Calculated properties

Calculations on a neutral Si atom on Ga's site in bare GaAs(111)B-(2×2) (periodic surface cell, 1.66 nm²) with rev-vdW-DF2//r2SCAN+rVV10 (remark: r2SCAN+rVV10 missed its lab check) yield a segregation energy from the sixth atomic layer to the fourth atomic layer (negative if favourable) of 0.03 eV.